PET-OMAD-S (machine-learned potential) predicts that Al2BInN4 (Pmm2, orthorhombic) has an average volume per atom of 10.5 A^3/atom.
PET-MAD-S 1.6 (machine-learned potential) predicts that GeNiPtSi (P21/m, monoclinic) has an average volume per atom of 14.3 A^3/atom.